Task: estimate the MACE-MPA-0 (machine-learned potential) result for orthorhombic Ir6NiRu (space group Cmmm) (under biaxial strain of +2.4% in the (001) plane, other dimensions fixed).
Answer: energy relative to the unstrained cell 41.37 meV/atom and mean in-plane stress, positive in tension 18.32 GPa

Q: What does PET-OMat-S (machine-learned potential) give for LaNi2AsN (space group Cmcm) (+4.5% shear strain between [001] and [010])?
A: The energy relative to the unstrained cell is 6.023 meV/atom and the shear stress is 2.947 GPa.

Task: estimate the PET-OMat-S (machine-learned potential) result for monoclinic lanthanum oxyorthosilicate (space group C2/c) (-1.5% (001) biaxial strain).
Answer: energy relative to the unstrained cell 3.320 meV/atom and mean in-plane stress, positive in tension -2.136 GPa

Q: What does PET-OMAD-S+D3(BJ) (machine-learned potential) give for Ag2SnCl6 (space group R-3) (-2% biaxial strain in the (0001) plane)?
A: The energy relative to the unstrained cell is 3.547 meV/atom and the mean in-plane stress, positive in tension is -1.286 GPa.

Task: estimate the DFT-r2SCAN result for orthorhombic Au2CdGeS4 (space group Pmn2_1) (+1.6% (100) biaxial strain).
Answer: energy relative to the unstrained cell 1.465 meV/atom and mean in-plane stress, positive in tension 0.667 GPa

Task: estimate the CHGNet 0.3.0 (machine-learned potential) result for NiAg2CuO4 (space group P2/m) (+1% biaxial strain in the (001) plane).
Answer: energy relative to the unstrained cell 1.229 meV/atom and mean in-plane stress, positive in tension 1.595 GPa

Task: estimate the PET-OMat-S (machine-learned potential) result for rhombohedral Co4Ag3 (space group R-3m) (uniaxially strained by -1.5% along [11-20]).
Answer: energy relative to the unstrained cell 1.593 meV/atom and uniaxial stress, positive in tension -2.568 GPa

Task: estimate the Stillinger-Weber (force field) result for monoclinic Cd6S2Se3Te (space group Pm) (uniaxially strained by -0.8% along [001]).
Answer: energy relative to the unstrained cell 0.468 meV/atom and uniaxial stress, positive in tension -0.689 GPa

Q: What does DFT-PBEsol give for rhombohedral InGa4N2As3 (space group R3m) (uniaxially strained by -1.2% along [11-20])?
A: The energy relative to the unstrained cell is 0.851 meV/atom and the uniaxial stress, positive in tension is -1.171 GPa.

Q: What does rigid-ion Morse (force field) give for tetragonal strontium titanate (-0.75% (110) biaxial strain) (remark: doubtful)?
A: The energy relative to the unstrained cell is 1.121 meV/atom and the mean in-plane stress, positive in tension is -2.000 GPa.

Task: estimate the SevenNet-l3i5 (machine-learned potential) result for tetragonal Nb5Te4 (space group I4/m) ([001]–[100] shear strain: +3.38%).
Answer: energy relative to the unstrained cell 3.666 meV/atom and shear stress 1.552 GPa

Q: What does DFT-PBEsol give for monoclinic In2BiSb (space group P2_1/m) (+1.5% (100) biaxial strain) (remark: doubtful)?
A: The energy relative to the unstrained cell is 2.006 meV/atom.